DFT results

Cu4Ni2SiGeO10 (space group Cm) by PET-OMat-S (machine-learned potential) → aggregate shear-wave velocity VS 2.938 km s⁻¹, Debye temperature from elastic constants 429.9 K
monoclinic Cd₆Zn₄Se₂TeS₇ (space group Pm, No. 6) by MACE-MPA-0 (machine-learned potential) → aggregate shear-wave velocity VS 1.853 km s⁻¹, Debye temperature from elastic constants 211.0 K
monoclinic HfNb₃Pt₄Ge₄ (space group Pm, No. 6) by MACE-MPA-0 (machine-learned potential) → aggregate shear-wave velocity VS 2.354 km s⁻¹, Debye temperature from elastic constants 311.1 K
monoclinic Lu₄PdPt₃Si₄ (space group C2, No. 5) by PET-MAD-S 1.6 (machine-learned potential) → aggregate shear-wave velocity VS 1.796 km s⁻¹, Debye temperature from elastic constants 225.9 K